Calculated properties

r²SCAN on HSE06 geometries run on monoclinic HfO2, strontium–hydrogen defect pair (Sr_Hf–H_i), charge 0, spin 1/2, about C1 symmetry, nucleus: O with 2 Hf at 2.03 to 2.10 Å, 1 O at 2.08 Å and 1 Sr at 2.36 Å, with the most spin (remark: this charge is never the stable one; in a test radical the isotropic part was over 25% off the all-electron value) finished: isotropic ¹⁷O hyperfine coupling a = -83.0 MHz, axial ¹⁷O hyperfine coupling b (A∥ = a + 2b) = -86.6 MHz